r²SCAN on HSE06 geometries gives a Co substitutional on Al (Co$_\text{Al}$) in wurtzite aluminum nitride (space group P6$_{3}$mc) (charge 0, spin 2, about Cs symmetry, nucleus: Al with 4 N at 1.89 to 1.90 Å, 3.11 Å from the atom with the most spin, mean of 2 alike) (remark: the sign means little, as η is near 1) an e²qQ/h of ²⁷Al of 1.28 MHz.
DD-PBE0 on HSE06 geometries gives an Os substitutional on Al (Os$_\text{Al}$) in alpha-aluminium oxide (space group R$\bar{3}$c) (charge +1, spin 1, about C1 symmetry, nucleus: Al with 6 O at 1.85 to 1.97 Å, 3.3 Å from the atom with the most spin) (remark: not fully relaxed) an e²qQ/h of ²⁷Al of -1.42 MHz and a Voronoi spin population of the atom of 0.005 electrons.